rhombohedral AuPt₂Ni in R3̄m, #166; r2SCAN; calculated energy band gap: 0.0 eV
orthorhombic Sn₅Co₆Sm₃ in Immm, #71; r2SCAN (remark: 4f levels left out); calculated energy band gap: 0.0 eV
cubic Sn₃CaCs₄Br₁₂ in Im3̄m, #229; HSE06; calculated energy band gap: 1.9 eV
tetragonal SnNiPt₂ in P4/mmm, #123; r2SCAN; calculated energy band gap: 0.0 eV
triclinic Np₂RbCl₈ in P1̄, #2; HSE06; calculated energy band gap: 0.5 eV
Ce2SbBr2 in P-3m1; HSE06; calculated energy band gap: 0.0 eV
tetragonal CoAc₂LiO₆ in I4/mmm, #139; HSE06; calculated energy band gap: 1.8 eV
monoclinic CuYF₅ in C2/c, #15; r2SCAN; calculated energy band gap: 1.6 eV
cubic Ni₄Cu₃BiO₁₂ in Im3̄, #204; r2SCAN+U; calculated energy band gap: 0.0 eV
tetragonal Au₂HgO₄ in I4₁/a, #88; HSE06; calculated energy band gap: 2.1 eV
Cs2CaVBr6 in R-3m; HSE06; calculated energy band gap: 4.1 eV
Co3RhTe8 in C2/m; r2SCAN+rVV10; calculated energy band gap: 0.0 eV